Compound & Theory & Energy from the start [eV] \\
\hline
configuration 852613 of 2 P and 2 H on Si(001) & r2SCAN & -3.51 \\
HfO2: monoclinic HfO2 with 1 C, 1 N and 1 H added, and 1 O removed, structure 5a6667 & PBEsol & -1.10 \\